BaCaMoWO8 (I-4, no. 82) by HSE06 hybrid DFT -> computed energy gap 5.27 eV
Ba3HfZr2O9 (Cmmm, no. 65), (001) plane strained biaxially by +1.5% by GGA-PBEsol -> computed energy gap 3.09 eV